{"compound": "Ti2Sn3SSe9", "space_group": "P1, no. 1", "system": "Br at the Se position (site 6 of 9), 1 in 18", "method": "r2SCAN+D3(BJ)", "remark": "doubtful: it includes the strain energy of another functional's geometry", "substitution energy [eV]": -1.19}
{"compound": "TaSe2H", "space_group": "Cm, no. 8", "method": "HSE06+D3", "volume [Å³/atom]": 16.9}
{"compound": "Co6Pd", "space_group": "R-3m, no. 166", "method": "DFT (PBEsol)", "net moment [μB/atom]": 1.46}
{"compound": "Ca2Au3Sn2", "space_group": "C2/m, no. 12", "system": "neutral antisite Sn on the Au sublattice (11-fold site), 42-atom cell, from the pure elements", "method": "r2SCAN+SOC", "remark": "doubtful: it includes the strain energy of another functional's geometry", "defect formation energy [eV]": 1.06}
{"compound": "Cs2CuAuCl2Br4", "space_group": "I4/mmm", "system": "(100) surface, 3.7 Å film", "method": "hybrid DFT (HSE06)", "computed smallest direct gap [eV]": 1.543}
{"compound": "Sn4SeS4", "space_group": "I4/m, no. 87", "method": "MACE-MPA-0 (machine-learned potential)", "elastic Debye temperature [K]": 209.5}
{"compound": "Ba2V2O5", "space_group": "P4/mmm", "system": "Ti substituting for V, 1 in 8", "method": "DFT (r2SCAN)", "remark": "doubtful: the cells may be in different spin or electronic states, so their differences needn't come from the stated change", "net spin moment of the cell [μB]": 13}
{"compound": "Mg2MnCdS2Te2", "space_group": "Cm, no. 8", "method": "DFT (r2SCAN)", "volume [Å³/atom]": 27.9}
{"compound": "K4Ta3BiO12", "space_group": "Im-3m, no. 229", "system": "Mo at the Ta position, 1 in 6", "method": "DFT (PBEsol)", "computed gap between filled and empty levels [eV]": 0.000}
{"compound": "MgAg2GeSe4 (1 0 0)", "space_group": "I-4, no. 82", "system": "11.9 Å film", "method": "DFT (PBEsol)", "electron affinity [eV]": 4.96}
{"compound": "RhNi", "space_group": "I41/amd", "system": "(100) surface, 5.4 Å film", "method": "DFT (LDA)", "remark": "doubtful", "work function [eV]": 5.33}
{"compound": "AgBC4N4", "space_group": "P-43m, no. 215", "system": "W at the Ag position, 1 in 4", "method": "DFT (r2SCAN)", "computed widest gap near the Fermi level [eV]": 1.587, "computed gap between filled and empty levels [eV]": 0.000}